anti-ThCr2Si2-type Gd$_{2}$BiO$_{2}$, (102)-oriented surface / DFT (r2SCAN) / vacuum work function 3.6 eV
Ti$_{3}$V$_{3}$Ge$_{5}$ in C2/m, No. 12, (001)-oriented surface / DFT (r2SCAN) / vacuum work function 5.0 eV